Computed values

Task: estimate the r²SCAN result for sulvanite-type copper niobium selenide.
Answer: density 5.48 g/cm^3, E_hull (compound itself excluded from the hull) -112 meV/atom and cohesive energy of the solid 4.14 eV atom⁻¹

Task: estimate the r²SCAN result for La2NiCuSn2 (P-6m2).
Answer: density 7.08 g/cm^3, E_hull (compound itself excluded from the hull) 27 meV/atom, cohesive energy of the solid 4.45 eV atom⁻¹ and density of states at the Fermi level 0.67 per eV per atom

Q: What does r2SCAN+rVV10 give for Ca3PtO4 (Immm, no. 71)?
A: The density is 5.95 g/cm^3, the E_hull (compound itself excluded from the hull) is 37 meV/atom and the cohesive energy of the solid is 5.62 eV atom⁻¹.

In the lab, IrO2 (tetragonal, P42/mnm) shows a density of 11.66 g/cm³.
Task: estimate the GGA-PBEsol result for IrO2 (iridium oxide) (P-3m1, no. 164).
Answer: density 9.70 g/cm^3 and density of states at the Fermi level 0.91 per eV per atom

Task: estimate the r2SCAN+rVV10 result for Sc3AlCl3 (Pm-3m, no. 221).
Answer: density 2.96 g/cm^3, E_hull (compound itself excluded from the hull) 131 meV/atom, cohesive energy of the solid 4.39 eV atom⁻¹ and density of states at the Fermi level 0.19 per eV per atom

Task: estimate the r2SCAN+rVV10 result for NH4AgCl4 (P-4, no. 81).
Answer: density 2.45 g/cm^3 and cohesive energy of the solid 2.83 eV atom⁻¹

Task: estimate the r²SCAN result for Sr10Al2ClF25 (Fd-3m).
Answer: density 4.35 g/cm^3, E_hull (compound itself excluded from the hull) -7 meV/atom and cohesive energy of the solid 5.40 eV atom⁻¹

Q: What does r²SCAN give for BaPdSi (P213, no. 198)?
A: The density is 6.00 g/cm^3, the E_hull (compound itself excluded from the hull) is -111 meV/atom, the cohesive energy of the solid is 4.41 eV atom⁻¹ and the density of states at the Fermi level is 0.22 per eV per atom.

Task: estimate the r2SCAN+rVV10 result for HgGeTe5 (I-4, no. 82).
Answer: density 6.63 g/cm^3, E_hull (compound itself excluded from the hull) 28 meV/atom and cohesive energy of the solid 2.52 eV atom⁻¹

Task: estimate the GGA-PBEsol result for SrHgTl2 (P4/mmm, no. 123).
Answer: density 10.31 g/cm^3 and density of states at the Fermi level 0.58 per eV per atom

Task: estimate the r²SCAN result for KCO3 (potassium peroxydicarbonate) (P-1, no. 2).
Answer: density 2.12 g/cm^3 and cohesive energy of the solid 4.93 eV atom⁻¹

Q: What does r²SCAN give for PdSbTe (P213, no. 198)?
A: The density is 8.18 g/cm^3, the E_hull (compound itself excluded from the hull) is -34 meV/atom, the cohesive energy of the solid is 3.35 eV atom⁻¹ and the density of states at the Fermi level is 0.44 per eV per atom.

Task: estimate the r²SCAN result for NaNbWB6 (R3m, no. 160).
Answer: density 7.46 g/cm^3, cohesive energy of the solid 6.23 eV atom⁻¹ and density of states at the Fermi level 0.08 per eV per atom

Experiment gives NaLiZnS2 (P-3m1) a density of 2.885 g/cm³ (calculated from X-ray cell).
Task: estimate the r²SCAN result for NaLiZnS2 (Amm2, no. 38).
Answer: density 2.76 g/cm^3 and cohesive energy of the solid 3.23 eV atom⁻¹

Task: estimate the r2SCAN+U result for BaAgCoF6 (F-43m).
Answer: density 5.64 g/cm^3 and E_hull (compound itself excluded from the hull) 24 meV/atom

Experimentally, AlSeBr (monoclinic, P21/m) has a density of 2.98 g/cm³.
Task: estimate the r2SCAN+rVV10 result for AlSeBr (Pca21, no. 29).
Answer: density 3.69 g/cm^3, E_hull (compound itself excluded from the hull) -14 meV/atom and cohesive energy of the solid 3.76 eV atom⁻¹

Measurements on Ti2Mo2AlC3 (P63/mmc) find a density of 6.15 g/cm³ (polycrystal, hot-pressed, 99% dense).
Task: estimate the r²SCAN result for Ti2Mo2AlC3 MAX phase.
Answer: density 6.28 g/cm^3, E_hull (compound itself excluded from the hull) -13 meV/atom, cohesive energy of the solid 6.53 eV atom⁻¹ and density of states at the Fermi level 0.34 per eV per atom

Task: estimate the r²SCAN result for IrPt2B3 (P63/mmc).
Answer: density 15.73 g/cm^3, E_hull (compound itself excluded from the hull) 223 meV/atom, cohesive energy of the solid 6.18 eV atom⁻¹ and density of states at the Fermi level 0.29 per eV per atom

Q: What does r²SCAN give for chalcopyrite MgSnAs2?
A: The density is 4.40 g/cm^3 and the cohesive energy of the solid is 3.09 eV atom⁻¹.

Q: What does r2SCAN+D4 give for W2MoSe4S2 (P3m1)?
A: The density is 7.20 g/cm^3 and the E_hull (compound itself excluded from the hull) is 36 meV/atom.

Measurements on CsCaBr3 (Pm-3m) find a density of 3.72 g/cm³ (Eu2+-doped).
Q: What does r2SCAN+rVV10 give for CsCaBr3 (Pnma)?
A: The density is 3.81 g/cm^3, the E_hull (compound itself excluded from the hull) is -16 meV/atom and the cohesive energy of the solid is 3.74 eV atom⁻¹.

Task: estimate the r²SCAN result for Tb2CuO4 (I4/mmm).
Answer: density 8.51 g/cm^3 and E_hull (compound itself excluded from the hull) 9 meV/atom

Q: What does r²SCAN give for CuPt2S4 (P2/m, no. 10)?
A: The density is 7.71 g/cm^3, the E_hull (compound itself excluded from the hull) is -8 meV/atom and the cohesive energy of the solid is 4.31 eV atom⁻¹.

Task: estimate the HSE result for YPtP (P-6m2, no. 187).
Answer: density 9.25 g/cm^3 and E_hull (compound itself excluded from the hull) -82 meV/atom

Task: estimate the r²SCAN result for CaYH3F (R3m).
Answer: density 3.31 g/cm^3, E_hull (compound itself excluded from the hull) 84 meV/atom, cohesive energy of the solid 3.89 eV atom⁻¹ and density of states at the Fermi level 0.21 per eV per atom

Q: What does r2SCAN+D4 give for AgCuWSe4 (I222, no. 23)?
A: The density is 6.27 g/cm^3 and the E_hull (compound itself excluded from the hull) is 36 meV/atom.

Task: estimate the GGA-PBE result for Ag3SeI (Cc, no. 9).
Answer: density 6.84 g/cm^3, E_hull (compound itself excluded from the hull) 64 meV/atom and cohesive energy of the solid 2.40 eV atom⁻¹

Task: estimate the r²SCAN result for CaMgZn4 (F-43m, no. 216).
Answer: density 5.05 g/cm^3, E_hull (compound itself excluded from the hull) 44 meV/atom, cohesive energy of the solid 1.83 eV atom⁻¹ and density of states at the Fermi level 0.34 per eV per atom

Task: estimate the r²SCAN result for Hf3Nb4Ag (P4/mmm).
Answer: density 10.88 g/cm^3, E_hull (compound itself excluded from the hull) 35 meV/atom, cohesive energy of the solid 5.96 eV atom⁻¹ and density of states at the Fermi level 1.06 per eV per atom

Q: What does r²SCAN give for Ba2CePtO6 (Fm-3m, no. 225)?
A: The density is 7.81 g/cm^3, the E_hull (compound itself excluded from the hull) is -56 meV/atom and the cohesive energy of the solid is 5.72 eV atom⁻¹.

Task: estimate the r²SCAN result for YbCu (Cmcm, no. 63).
Answer: density 9.13 g/cm^3, E_hull (compound itself excluded from the hull) -26 meV/atom, cohesive energy of the solid 3.18 eV atom⁻¹ and density of states at the Fermi level 0.86 per eV per atom

Experiment gives ZnCl2 (P42/nmc) a density of 3.09 g/cm³ (β, calculated from lattice parameters).
Q: What does rev-vdW-DF2 give for γ-zinc chloride?
A: The density is 3.12 g/cm^3 and the E_hull (compound itself excluded from the hull) is -667 meV/atom.